When triisobutylaluminium adsorbed on a full inhibitor layer of aniline (bound by aniline → C6H6N* + ½ H2; 2.7 per nm²) on pristine W(110) (1.48 nm² slab cell, gas phase at 10 Pa) is calculated with transition-state theory on optB88-vdW//r2SCAN+rVV10 (remark: not checked against measurements; with estimated vibrations), the log10 of the equilibrium fractional coverage by the intact molecule, ignoring reactions (250 °C) is -0.8.

When methoxo(methyl)bis(methylcyclopentadienyl)hafnium adsorbed on alpha-cristobalite SiO2(101) with 4.9 surface Si-H sites/nm² (1.63 nm² slab cell, gas phase at 10 Pa) is calculated with transition-state theory on HSE06-D3(BJ)//r2SCAN+rVV10 (remark: not checked against measurements), the log10 of the equilibrium fractional coverage by the intact molecule, ignoring reactions (250 °C) is -7.6.

We ran transition-state theory on r2SCAN+rVV10 on Co(CO)3(NO) adsorbed on a full inhibitor layer of aniline (bound by aniline → C6H6N* + ½ H2; 4.5 per nm²) on bare TiN(100) (1.78 nm² cell, gas at 10 Pa) (remark: not checked against measurements; with estimated vibrations) and found that its log10 of the equilibrium fractional coverage by the intact molecule, ignoring reactions (250 °C) is -10.7.

We ran transition-state theory on HSE06-D3(BJ)//r2SCAN+rVV10 on GeCl4 adsorbed on amorphous HfO2 with 6.7×10¹⁴ OH/cm² (1.19 nm² slab cell, gas phase at 10 Pa) (remark: not checked against measurements; one patch of a glass that a learned potential made) and found that its log10 of the equilibrium fractional coverage by the intact molecule, ignoring reactions (250 °C) is -1.0.

We ran transition-state theory on optB88-vdW//r2SCAN+rVV10 on tetrakis(dimethylamido)hafnium adsorbed on a full inhibitor layer of pentanenitrile (bound by BuCN → C5H8N* + ½ H2; 2.5 per nm²), less one molecule per cell, on pristine Ru(0001) (1.57 nm² slab cell, gas phase at 10 Pa) (remark: not checked against measurements; with estimated vibrations) and found that its log10 of the equilibrium fractional coverage by the intact molecule, ignoring reactions (250 °C) is -0.5.

When tricarbonyl(1,3-cyclohexadiene)ruthenium adsorbed on a full inhibitor layer of acetic acid (bound by AcOH → C2H3O2* + ½ H2; 6.7 per nm²) on pristine Cu(111) (1.48 nm² slab cell, gas phase at 10 Pa) is calculated with transition-state theory on optB88-vdW//r2SCAN+rVV10 (remark: not checked against measurements; with estimated vibrations), the log10 of the equilibrium fractional coverage by the intact molecule, ignoring reactions (250 °C) is -10.1.